When the elementary step CH2CN* + O* → CHCN* + OH* on Mo(110) is calculated with r2SCAN+rVV10//rev-vdW-DF2 (remark: the same calculation in rev-vdW-DF2 missed its lab check), the activation barrier from the separately adsorbed reactants is 1.71 eV. When the reaction Ru(EtCp)2* + O* → Ru(EtCp)* + cyclo[C(CH2CH3)(O)CHCHCHCH]* on Ru(0001) precovered with 5.0 O per nm² (1.59 nm² cell) is calculated with r2SCAN+rVV10//rev-vdW-DF2 (remark: the same calculation in rev-vdW-DF2 missed its lab check on clean surfaces' barriers; DFT didn't follow the whole path), the activation barrier from the separately adsorbed reactants is 2.31 eV.